Compound & Symmetry & Case & Functional & Result \\
\hline
SrHOCl & No. 186 & +0.75% (11$\bar{2}$0) biaxial strain & MACE-MPA-0 (machine-learned potential) & volume 19.5 Å^3/atom \\
AgHg$_2$InSe$_2$S$_2$ & No. 1 & - & PET-OMAD-S (machine-learned potential) & volume 26.2 Å^3/atom \\
Al$_5$P$_4$Sb & No. 160 & +1.5% axial strain along [0001] at fixed cross-section & HSE03 & computed lowest direct bandgap 1.283 eV \\
Mg5Au3 & Cmmm & - & HSE12s & computed E$_g$ 0.00 eV \\